r²SCAN shifted to the HSE06 gap gives Ac2MgH8 (Imm2, No. 44) a long-wavelength limit of the optical refractive index n∞ of 2.26, an ion-clamped dielectric constant of 5.13, an index of refraction at 589 nm of 2.38, a birefringence in the long-wavelength limit of 0.047, a 589 nm birefringence of 0.075 and an Abbe number Vd of 15.
r2SCAN gives Au2NbAl (P4/mmm, No. 123) a wavelength of the dip in R(λ) of 670 nm and a R at the reflectance dip of 47 %.
r2SCAN gives CuInGa (P42/mmc, No. 131) a bare intraband plasma frequency ħω_p of 8.50 eV, an unscreened plasma energy (minimum over polarisation directions) of 8.36 eV, a lowest plasmon energy of 12.96 eV, a negative of the ratio of the real to the imaginary part of the permittivity at 633 nm of 0.61, a solar absorptance αs (opaque) of 21 % and a visible transmittance T_vis at a film thickness of 10 nm of 14 %.
r2SCAN gives Sr3Ca2Al9 (R-3m, No. 166) an ε2^inter(0.5 eV) of 50, an ε2^inter(0.75 eV) of 49, an ε2^inter(1 eV) of 41, an ε2^inter(1.25 eV) of 28, an ε2^inter(1.5 eV) of 23 and an ε2^inter(2 eV) of 21.